WC gives a calcium-for-barium substitution in Ba2Au3AgGa4 (C222) (1 of 6 replaced) (remark: doubtful: it includes the strain energy of another functional's geometry) a substitution energy of 0.27 eV.
BEEF-vdW gives a (110)-oriented surface of La2O (P4/mmm) (7.7-Å-thick slab) (remark: doubtful: it includes the strain energy of another functional's geometry) a surface energy of 0.70 J/m².
PET-OMAD-S (machine-learned potential) predicts that RbLiCdSe2 (I-4m2) has a bulk modulus of 24 GPa.
rVV10 gives a thin film exposing the (110) face of MoCr (thickness ≈ 10 Å, W substituted for the outermost Cr) a work function of 5.17 eV.
r²SCAN+rVV10 gives a (10-10)-oriented surface of MgSc2N (P63/mmc) (5.5-Å-thick slab) a work function of 3.24 eV.
r2SCAN gives a neutral nitrogen-on-silicon antisite in Ti4AlSiN2 (P-6m2) (simulation box of 32 atoms) a density of states within about 0.4 eV of the Fermi level of 0.420 states/eV per atom.
HSE06 predicts that a neutral silicon vacancy in Ge3Si (R-3) (simulation box of 64 atoms) has a density of states within about 0.4 eV of the Fermi level of 0.111 states/eV per atom.
optPBE-vdW gives γ′-TaCo3 a density of states within about 0.4 eV of the Fermi level of 1.122 states/eV per atom.
r2SCAN gives a palladium-for-copper substitution in Hf3Cu2Al7 (C2/m) (1 of 6 replaced) a lattice constant a of 9.076 Å, a lattice constant b of 5.242 Å, a lattice constant c of 8.680 Å, a mean distance from the doped site to its 6 nearest neighbours of 2.516 Å and a change in volume per atom of 0.486 %.
SevenNet-0 (machine-learned potential) gives V2SnPtS7Te (Cm) a shear modulus (Hill average) of 15.13 GPa, a Young's modulus (Hill average) of 39.97 GPa, a highest zone-centre vibration of the computed cell of 338.8 cm⁻¹, an energy of mixing from Sn3PtS7Te and V3PtS7Te in the R3m structure of -4.563 meV/atom, a Poisson's ratio (Hill average) of 0.321 and a longitudinal speed of sound in a polycrystal of 3.385 km/s.
GAM gives a (11-20)-oriented surface of CaCuSb (P63/mmc) (4.4-Å-thick slab) an ionization potential of 3.90 eV.
PBEsol+DMFT gives a lithium-for-zinc substitution in SrNiCuZn (R3m) (1 of 8 replaced) a largest lasting moment of a d shell in the paramagnet of 0.062 μB and a largest instantaneous moment of a d shell of 0.885 μB.